DFT results

Q: What does GGA-PBEsol give for Ag₂CdGeSeTe₃ in Ama2, #40?
A: The configurational energy relative to the ordered Cm structure containing 50% unlike pairs is 5.067 meV atom⁻¹.